According to ωB97X-D3(BJ), gaseous SnF⁻ (triplet, anion of: tin monofluoride) has a d(Sn–F) of 2.041 Å. According to ωB97X-D3(BJ), gaseous SnF(NH2)3⁺ (doublet, cation of: triamidofluorotin) has a d(Sn–F) of 1.892 Å, a minimum center–ligand bond length r(Sn–N) of 1.953 Å, a max. central atom-ligand distance d(Sn-N) of 2.214 Å, a smallest F–Sn–N bond angle of 88 degrees, a maximum F-Sn-N angle of 116 degrees and a minimum N-Sn-N angle of 100 degrees.